- SrZr3N4 (Pm-3m): r2SCAN+rVV10 formation energy from the elements -1.58 eV/atom
- Hf2MoIn (P4/mmm): r²SCAN magnetic moment per atom 0.00 Bohr magnetons per atom
- Mg2AsN3 (Cmc21): r²SCAN equilibrium crystal shape (ECS) flatness 1, mean surface energy of the equilibrium morphology 1.715 J/m², 5 nm particle formation energy -0.487 eV/atom
- HoPd3S4 (Pm-3n), (211) face: r²SCAN r²SCAN ΔE_ads(O) 0.63 eV, r²SCAN adsorption energy of CO -1.51 eV, difference in adsorption energy (O minus CO) at the r2SCAN level 2.138 eV